| Crystal | Symmetry | Theory | Result |
|---|---|---|---|
| Cr2SeSI2 | P21/m | r²SCAN+rVV10 fit to orders | width of the magnon spectrum from mapping the energies of magnetic orders onto a spin model 89 meV; paramagnetic Curie temperature θ_p by total-energy mapping of magnetic orders 364 K; MFA Curie temperature from a fit to different magnetic orderings 364 K; D_sw (energy-mapping method) 122 meV Å² |
| KCrSe2 | R-3m | r²SCAN+rVV10 fit to orders | width of the magnon spectrum from mapping the energies of magnetic orders onto a spin model 75 meV; paramagnetic Curie temperature θ_p by total-energy mapping of magnetic orders 288 K; MFA Curie temperature from a fit to different magnetic orderings 288 K |
| GdBrCl | R3m | r²SCAN+rVV10 fit to orders | width of the magnon spectrum from mapping the energies of magnetic orders onto a spin model 75 meV; paramagnetic Curie temperature θ_p by total-energy mapping of magnetic orders 734 K; T_ord^MFA (total-energy mapping) 734 K |